Computed values

1. CuInAl4O8 in F-43m, neutral Al vacancy, 28-atom cell, from the pure elements: r²SCAN+D4 defect formation enthalpy ΔHf 7.74 eV
2. MgLaRh4 in F-43m, No. 216, neutral rhodium-on-magnesium antisite defect, 24-atom cell, from the pure elements: r2SCAN defect formation enthalpy ΔHf 2.08 eV
3. TiIr2In in P4/mmm, No. 123, neutral titanium vacancy defect, 32-atom cell, from the pure elements: SOGGA11 (remark: doubtful: it includes the strain energy of another functional's geometry) defect formation enthalpy ΔHf 3.38 eV
4. SrLaTi2O6 in Pmn21, No. 31, neutral strontium-on-lanthanum antisite defect, 40-atom cell, from the pure elements: r²SCAN+SOC (remark: doubtful: it includes the strain energy of another functional's geometry) defect formation enthalpy ΔHf 0.25 eV
5. Zr2NbSi2 in P4/mbm, No. 127, neutral hydrogen interstitial defect, 30-atom cell, from the pure elements: OFR2 (remark: doubtful: it includes the strain energy of another functional's geometry) defect formation enthalpy ΔHf -0.89 eV
6. Sc4VRu5 in P4/mmm, No. 123, neutral ruthenium-on-vanadium antisite defect, 40-atom cell, from the pure elements: PET-OMat-S (machine-learned potential) defect formation enthalpy ΔHf 1.68 eV
7. SrHf2N3 in Immm, No. 71, neutral hafnium self-interstitial, 30-atom cell, from the pure elements: rev-vdW-DF2 (remark: doubtful: it includes the strain energy of another functional's geometry) defect formation enthalpy ΔHf 5.81 eV
8. Ba3MnSn2O9 in P-3m1, neutral Mn-on-Sn antisite, 30-atom cell, from the pure elements: PBEsol defect formation enthalpy ΔHf 0.57 eV
9. Hg2SiS4 in I-4, No. 82, neutral sulfur vacancy defect, 35-atom cell, from the pure elements: N12 (remark: doubtful: it includes the strain energy of another functional's geometry) defect formation enthalpy ΔHf 1.53 eV
10. Ni5Si3 in P63/mcm, No. 193, neutral nickel vacancy defect (5-fold site), 32-atom cell, Ni-rich: optB88-vdW (remark: doubtful: it includes the strain energy of another functional's geometry) defect formation enthalpy ΔHf 0.86 eV
11. Ta2W3MoN6 in Cm, neutral O interstitial, 36-atom cell, from the pure elements: HSE06 (remark: doubtful: it includes the strain energy of another functional's geometry) defect formation enthalpy ΔHf 3.44 eV
12. MgIn2Bi in P4/mmm, No. 123, neutral carbon interstitial defect, 32-atom cell, from the pure elements: LDA (remark: doubtful: it includes the strain energy of another functional's geometry) defect formation enthalpy ΔHf 3.60 eV
13. Hf3ZrSb2As2 in P3m1, neutral Sb vacancy (next to 6 Hf), 32-atom cell, from the pure elements: HSE06 (remark: doubtful: it includes the strain energy of another functional's geometry) defect formation enthalpy ΔHf 3.98 eV
14. TiCrC in R3m, No. 160, neutral chromium vacancy defect, 36-atom cell, from the pure elements: BLYP (remark: doubtful: it includes the strain energy of another functional's geometry) defect formation enthalpy ΔHf 1.47 eV
15. Se in P212121, No. 19, neutral vacancy (site 4 of 4), 32-atom cell, from the pure elements: r²SCAN+D3(BJ) defect formation enthalpy ΔHf 0.18 eV
16. Ca4La in R-3m, neutral La vacancy, 35-atom cell, Ca-rich: MS-PBEl (remark: doubtful: it includes the strain energy of another functional's geometry) defect formation enthalpy ΔHf 1.35 eV